{"compound": "adsorbed AlCl3 on a dried amorphous SiO2 surface having strained, exposed Si atoms and 1.4 free OH groups per nm²", "system": "coverage 0.69 per nm², intact", "method": "HSE06-D3//r²SCAN+rVV10", "remark": "the same calculation in r2SCAN+rVV10 missed its lab check; one small patch, and a learned potential made the glass; counts from the monomer, though the vapour can be largely dimers; the surface is metastable, as it has a lower form; at best metastable, as a reacted form is lower in r2SCAN+rVV10", "adsorbate binding energy E_b (more negative = stronger binding) [eV]": -1.67}
{"compound": "SiMe2(NMe2)2 adsorbed on hydroxylated α-Al2O3(0001), with 15.3 bridging OH per nm²", "system": "coverage 0.73 per nm², intact", "method": "RPBE-D3//r²SCAN+rVV10", "remark": "not checked against measurements", "adsorbate binding energy E_b (more negative = stronger binding) [eV]": -0.89}
{"compound": "Si2Cl6 adsorbed on Si(111)-(1×1)-H with monolayer H termination of the top Si atoms", "system": "coverage 0.87 per nm², intact", "method": "rev-vdW-DF2//r²SCAN+rVV10", "remark": "not checked against measurements", "adsorbate binding energy E_b (more negative = stronger binding) [eV]": -0.34}